the second transition state in the aqueous cleavage of the Ti-N bond of TiF3-NHTi(OH)3 (a cluster model of the oxidised surface of a nitride of Ti) by HF with H3O⁺, 3 further explicit waters, etchant at 1 mol/L, its parts already together, a path on which the metal first binds the new group; at this point: H transfer
functional: ωB97M-V/SMD//B3LYP-D4
Ti-N Wiberg bond order (bond to the leaving group): 0.41
intrinsic atomic orbital charge on the central Ti: 1.60 e
intrinsic atomic orbital charge on the leaving N: -0.91 e